Q: What does r2SCAN+rVV10 give for AcMgSnH (P3m1)?
A: The electron band mass is 0.24 m₀.

Task: estimate the DFT (r2SCAN) result for In₂CuP₅ (I-4).
Answer: cell volume per atom 21.0 Å3/atom

Q: What does DFT (r2SCAN) give for Cs2AgBiCl6 double perovskite (Fm-3m)?
A: The electronic part of the relative permittivity at the r²SCAN level is 3.78.

Task: estimate the r2SCAN+rVV10 result for ordered Ba₀.₅Sr₀.₅ThN₂ (P6₃/mmc).
Answer: magnetic moment 0.00 μB per atom

Q: What does r2SCAN+rVV10 give for ordered MoSe₁.₅S₀.₅ (P-6m2)?
A: The frequency of the lowest-lying optic mode at the zone centre is 109 cm^-1 and the highest Γ-point phonon frequency including LO–TO splitting is 400 cm^-1.

Q: What does hybrid DFT (HSE06) give for antimony trioxide (Iba2)?
A: The calculated band gap Eg is 3.08 eV.
Measurements on Sb2O3 (senarmontite, Fd-3m) find a band gap of 4.2 eV.

Task: estimate the hybrid DFT (HSE06) result for delafossite CuYO₂ (R-3m).
Answer: calculated band gap Eg 3.91 eV
Measurements on CuYO2 (phase not stated) find an optical gap of 3.5 eV.

Task: estimate the DFT (r2SCAN) result for AuAgCa₂Sb₂ (Pmc2₁).
Answer: formation enthalpy -0.86 eV/atom

Q: What does hybrid DFT (HSE06) give for sodium tetrafluoroborate (I4₁/a)?
A: The calculated band gap Eg is 10.16 eV.

Task: estimate the rev-vdW-DF2 result for SnGeI4 (Pmm2).
Answer: crystal density 4.97 g/cm³ and energy above the lowest-energy combination of other phases 47 meV atom⁻¹

Task: estimate the r2SCAN+rVV10 result for Al₂TlAsSe₆ (P1).
Answer: magnetic moment 0.00 μB per atom

Task: estimate the r2SCAN+U+rVV10, averaged at 300 K result for VBr2 (P-3m1).
Answer: avg. mh* 5.30 m₀

Q: What does DFT (PBEsol) give for InSr₂N (Cmcm)?
A: The crystal density is 5.01 g/cm³ and the density of states at the Fermi energy is 0.40 per eV per atom.

Q: What does r2SCAN+rVV10 give for CsAgMgTe2 (P21/c)?
A: The cell volume per atom is 32.8 Å3/atom.

Task: estimate the r2SCAN+rVV10 result for Mg₂SrN₂ (P6₃/mmc).
Answer: formation enthalpy -0.90 eV/atom

Task: estimate the r2SCAN+rVV10 result for CaY2PPo2 (P-3m1).
Answer: calculated band gap Eg 0.00 eV